Sr adatom on freestanding O-doped divacancy graphene with 4 O atoms substituted at the vacancy edge, adsorbed state, relaxed | r2SCAN+rVV10 | Bader partial charge of strontium 1.61 e | Hirshfeld spin moment of Sr 0.00 μ_B | total magnetic moment 0 μ_B | r_min(Sr–O) 2.27 angstrom | r_min(Sr–C) 2.52 angstrom